First-principles data

Task: estimate the r2SCAN result for ScKTeS (C2/m, #12).
Answer: average volume per atom 28.4 A^3/atom

Task: estimate the r2SCAN+SOC result for K2Li2ThS4 (C2/m) (remark: doubtful).
Answer: effective mass of electrons 0.99 m_e